Simulation summary

Ba4SnGe3O12 (P1), -1% biaxial strain in the (001) plane by PBEsol => electron effective mass 0.52 electron masses
InSe (C2/m), -1% biaxial strain in the (100) plane by rVV10 (remark: doubtful: it relaxed to a cell whose proportions differ from the given one's by over 8%) => electron effective mass 0.21 electron masses; vs lab value: unstrained InSe (phase not stated): electron mass = 0.143 m_e
Au2SiSe3 (Cmc2_1) by PBEsol => electron effective mass 0.31 electron masses
Rb3VTe4 (I-43m) by PBEsol => electron effective mass 0.81 electron masses
CuNCO (P2_1/m), -1.5% biaxial strain in the (001) plane by r2SCAN+D3(BJ) => electron effective mass 1.06 electron masses
RbAuF6 (R-3m) by rSCAN (remark: doubtful) => electron effective mass 3.41 electron masses
La2GeBr2 (P-3m1) by LDA (VWN) (remark: doubtful: the gap is so narrow that the bands may be inverted) => electron effective mass 0.28 electron masses
Ba3Mg2Cu2As4 (P-3m1) by r2SCAN => electron effective mass 0.66 electron masses
HgPb4S5 (R-3m) by r2SCAN (remark: doubtful) => electron effective mass 0.25 electron masses
ScHSSe (Cmc2_1), +2% biaxial strain in the (010) plane by HSE06+D3(BJ) => electron effective mass 0.91 electron masses
Ca4PdO6 (R-3c) by mBJ => electron effective mass 1.82 electron masses
LiAg2BiCl6 (R3) by PBEsol => electron effective mass 0.81 electron masses
Al3Se2S (P3m1) by LDA => electron effective mass 0.47 electron masses
TaO2 (I4_1/a), +4.5% shear strain between [110] and [001] by PBEsol => electron effective mass 2.21 electron masses
FrAg2CuSe2 (C2/m) by GAM => electron effective mass 0.37 electron masses
Ag3CuAl4Te8 (P-4) by WC => electron effective mass 0.11 electron masses
BaPb2Te3 (P-3m1), -1% biaxial strain in the (0001) plane by PBEsol => electron effective mass 0.17 electron masses
Ca2ZnTe3 (Immm) by mTASK => electron effective mass 0.85 electron masses
ilmenite-type ZnSnO3 (R-3), +0.5% uniaxial strain along [0001] by LDA => electron effective mass 0.18 electron masses
SrHOF (P6_3mc) by mBEEF => electron effective mass 0.54 electron masses
C10H7F2N3O (P-1), at 1.5 GPa by r2SCAN+rVV10 (remark: doubtful) => electron effective mass 8.62 electron masses
gamma-Si3N4 (Fd-3m), +1.6% uniaxial strain along [110] by PBEsol => electron effective mass 0.38 electron masses; vs lab value: Si3N4 (amorphous): electron mass = 0.5 m_e (film, approximate value)
Pb3Mg2Se5 (R-3m) by r2SCAN => electron effective mass 0.31 electron masses
CdPb4S5 (I4/mmm), +1% uniaxial strain along [100] by PBEsol => electron effective mass 0.24 electron masses